First-principles data

VPd2 in contact with InAs(100) | r2SCAN with HSE06 band edges (remark: this method failed its lab check) | Ec − EF at the interface -0.35 eV | EF − Ev at the interface 0.60 eV
Si(100) covered by Nb3Si(120) | r2SCAN+rVV10 with HSE06 band edges (remark: this method failed a lab check: a barrier's change between two metals on one substrate) | Ec − EF at the interface 0.49 eV | EF − Ev at the interface 0.62 eV